DFT results

crystal  space group  case  method  remark  result
MgHfIr2  P4/mmm, #123  Zn-on-Mg substitution, 1 in 8  rVV10  -  calculated energy gap between occupied and unoccupied states 0.000 eV
Pb5S4Se  I4/m, #87  (001) slab, 11.9 Å film  DFT-r2SCAN  -  ⟨dNN⟩ 2.724 Å; distance between the top and bottom atomic planes of the slab 9.188 Å; shortest interatomic distance 2.692 Å
Ge8S3Te5  Pm  Sb substituting for Te (site 1 of 5), 1 in 10  rMS-RPBEl  doubtful: it includes the strain energy of another functional's geometry  energy of substitution 0.59 eV
TiAuAl  Cmcm, #63  -  SevenNet-0 (machine-learned potential)  -  volume 16.5 Å3/atom
Co4Pt5Cu  P4/mmm, #123  (101) slab, 10.6 Å film  DFT-HSE06  -  net magnetization 1.06 μB/atom
Ti4In3  P63/m, #176  (10-10) slab, 13.8 Å film  r2SCAN+D3(BJ)-ATM  -  density of electronic states g(E) within roughly 0.2 eV on either side of the Fermi level 1.164 states/eV per atom
K3RbLi4Te4  I4mm, #107  -  DFT-r2SCAN  -  Debye temperature ΘD from the average sound velocity 201.5 K
Lu3Ru2Ni  P4/mmm, #123  -  DFT-PBEsol  -  density of electronic states g(E) within roughly 0.4 eV on either side of the Fermi level 0.583 states/eV per atom; polycrystalline shear modulus in the Voigt-Reuss-Hill approximation 58.67 GPa; isotropic Young's modulus in the Voigt–Reuss–Hill (VRH) scheme 152.6 GPa; elastic stiffness c11 229.7 GPa; elastic stiffness c12 79.44 GPa; elastic stiffness c13 77.96 GPa